| Formula | Space group | Theory | Fermi-level density of states [per eV per atom] |
|---|---|---|---|
| HfAgIn | Cmcm | DFT-r2SCAN | 0.38 |
| Mg₂AgGa₃ | Fmmm | DFT-r2SCAN | 0.32 |
| HfTaCr | Imma | DFT-r2SCAN | 1.09 |
| La₂RhIr₄B₄ | Fmmm | DFT-r2SCAN | 0.28 |
| ordered Mg₂.₅Zn₀.₅Al | Cmcm | DFT-r2SCAN | 0.39 |
| Y₄Si₇ | Pmm2 | DFT-r2SCAN | 0.39 |
| MnPd₅P | P4/mmm | DFT-r2SCAN | 0.25 |
| Y₂IrPt₃Ge₄ | P-4m2 | DFT-r2SCAN | 0.44 |
| LaRhPdSn₂ | P2₁/m | DFT-r2SCAN | 0.56 |
| Zr2CuN | Cmcm | DFT-r2SCAN | 0.34 |
| ordered SrGa₀.₂₅Al₀.₇₅ | Pmm2 | DFT-r2SCAN | 0.78 |
| Pd₈AuSi₂ | P1 | DFT-r2SCAN | 0.40 |